Computed values

With r2SCAN on HSE06 geometries, we obtain for a pair made of a H interstitial defect and S at a substitutional site (H(i)–S(C)) in C (Fd-3m, no. 227) (charge 0, spin 1/2, about Cs symmetry, nucleus: C with 4 C at 1.52 to 1.57 Å, 2.48 Å from the atom with the most spin, mean of 2 alike) (remark: in a test radical the isotropic part was over 25% off the all-electron value) a ¹³C isotropic hyperfine parameter a_iso of 63.8 MHz and a dipolar part of the ¹³C hyperfine interaction, (A∥ − A_iso)/2 of 0.99 MHz. Calculations on a pair made of a N interstitial defect and Cl on the C site (N(i)–Cl(C)) in 4H-SiC (4H polytype, charge -1, spin 1/2, on the hexagonal site of C, about Cs symmetry, nucleus: C with 4 Si at 1.83 to 1.90 Å, 1.9 Å from the atom with the most spin, mean of 3 alike) with r2SCAN on HSE06 geometries (remark: in a test radical the isotropic part was over 25% off the all-electron value) yield a ¹³C isotropic hyperfine parameter a_iso of 58.0 MHz and a dipolar part of the ¹³C hyperfine interaction, (A∥ − A_iso)/2 of 4.63 MHz.